Computed values

YLuP2O8 (No. 119)
functional: DFT (PBEsol)
static dielectric constant κ: 9.0

LuYO3 (No. 156)
functional: DFT (PBEsol)
static dielectric constant κ: 19.7

Ga2YN3 (P3m1)
functional: DFT (PBEsol)
static dielectric constant κ: 13.1

KScTe2 (No. 166)
functional: DFT (PBEsol)
remark: doubtful
static dielectric constant κ: 16.7

InB3N4 (No. 215)
functional: DFT (PBEsol)
static dielectric constant κ: 13.2

YNiSb (No. 216)
functional: DFT (PBEsol)
remark: doubtful
static dielectric constant κ: 21.1

Ga2AlPAs2 (I-4m2)
functional: DFT (PBEsol)
remark: doubtful
static dielectric constant κ: 13.4

Ba2PI (No. 166)
functional: DFT (PBEsol)
remark: doubtful
static dielectric constant κ: 13.8

B2NP (No. 115)
functional: DFT (PBEsol)
remark: doubtful
static dielectric constant κ: 10.4

Rb4BrCl3 (No. 221)
functional: DFT (PBEsol)
static dielectric constant κ: 5.6

rock-salt lithium iodide
functional: DFT-LDA
static dielectric constant κ: 13.1
lab value: static permittivity 16.85

SrCa3Zn2N4 (Amm2)
functional: DFT (PBEsol)
remark: doubtful
static dielectric constant κ: 17.6

antifluorite sodium selenide
functional: DFT (PBEsol)
static dielectric constant κ: 7.2

rhombohedral gallium fluoride
functional: DFT (PBEsol)
static dielectric constant κ: 6.6

YScN2 (P3m1)
functional: DFT-LDA
static dielectric constant κ: 16.5

layered α-lithium aluminate
functional: DFT (PBEsol)
static dielectric constant κ: 11.2

cubic barium fluoride
functional: DFT (PBEsol)
static dielectric constant κ: 8.4
lab value: static permittivity 7.32 (fluorite, 298 K)

GaAl2P2As (No. 119)
functional: DFT (PBEsol)
static dielectric constant κ: 11.7

half-Heusler HfNiSi
functional: DFT (PBEsol)
remark: doubtful
static dielectric constant κ: 24.2

Cu3TaSe4 (P-43m)
functional: DFT (PBEsol)
static dielectric constant κ: 7.7

diamond (carbon)
functional: DFT (PBEsol)
static dielectric constant κ: 5.9
lab value: static permittivity 5.6 (diamond, 298 K)

cubic rubidium sulfide
functional: DFT (PBEsol)
static dielectric constant κ: 6.3

ScAlN2 (No. 115), keeping the GaAlN2 lattice
functional: DFT (PBEsol)
static dielectric constant κ: 10.0

Ca2PCl (No. 166)
functional: DFT (PBEsol)
static dielectric constant κ: 14.1